With optB88-vdW, we obtain for a bismuth dopant on a tin site in TiSnS2Te2 (space group #156) (substituted fraction x = 1/4) (remark: doubtful: it includes the strain energy of another functional's geometry) an energy of substitution of 0.4 eV. With PBE+D3(BJ), we obtain for a chlorine dopant on a sulfur site (site 5 of 6) in HfNbSnS6 (space group #156) (substituted fraction x = 1/24) an energy of substitution of -0.7 eV. Calculations on a phosphorus dopant on a sulfur site (site 1 of 4) in NbMo3S8 (space group #25) (substituted fraction x = 1/16) with PBE+D3(BJ) yield an energy of substitution of 1.9 eV. Calculations on an iodine dopant on a selenium site in MnSe (space group #12) (1-in-18 doping, with +2% equibiaxial strain parallel to (11-20)) with MACE-MPA-0 (machine-learned potential) yield an energy of substitution of 1.1 eV. Calculations on Se substituting for S (site 1 of 3) in WMoS3Te (space group P3m1) (1 in 12) with LDA (remark: doubtful: it includes the strain energy of another functional's geometry) yield an energy of substitution of 0.6 eV. Calculations on a hafnium dopant on a tantalum site in WC-type TaN (substituted fraction x = 1/18) with optB88-vdW (remark: doubtful: it includes the strain energy of another functional's geometry) yield an energy of substitution of -0.4 eV. With PBE, we obtain for an indium dopant on a silicon site in ordered NiGe0.5Si0.5 (space group #11) (substituted fraction x = 1/8) (remark: doubtful: it includes the strain energy of another functional's geometry) an energy of substitution of 1.1 eV. With TPSS, we obtain for a boron dopant on a carbon site (site 4 of 4) in Si8C5Ge3 (space group #81) (substituted fraction x = 1/10) (remark: doubtful: it includes the strain energy of another functional's geometry) an energy of substitution of 0.3 eV. With rev-vdW-DF2, we obtain for Ga substituting for Ge in GeBi2Te4 (space group R-3m) (1 in 4) an energy of substitution of -0.1 eV. With optB88-vdW, we obtain for an indium dopant on a gold site (next to 6 Ga and 3 Zn) in AuZnGa (space group #157) (substituted fraction x = 1/9) (remark: doubtful: it includes the strain energy of another functional's geometry) an energy of substitution of 1.3 eV. With revTPSS, we obtain for a silicon dopant on an aluminum site in RhAl2 (space group #225) (substituted fraction x = 1/16) (remark: doubtful: it includes the strain energy of another functional's geometry) an energy of substitution of -0.1 eV. Calculations on an aluminum dopant on a tin site in perovskite BaSnO3 (substituted fraction x = 1/8) with PET-MAD-S 1.6 (machine-learned potential) yield an energy of substitution of -1.1 eV.